First-principles data

HSE12s run on C1 Pd2 V2 (space group #166) finished: density of states N(E) averaged over approximately EF ± 0.2 eV = 0.696 states/eV per atom